SCAN run on BiLaN2Br2 (Pmm2) (remark: doubtful) finished: DOS near EF (about ±0.2 eV) = 0.356 states/eV per atom